DFT results

Q: What does DFT-LDA give for MgPbF₄ (No. 123)?
A: The cell volume per atom is 12.9 Å³ per atom.

Task: estimate the r²SCAN+D3(BJ) result for NbWS₃Se (No. 8).
Answer: cell volume per atom 19.4 Å³ per atom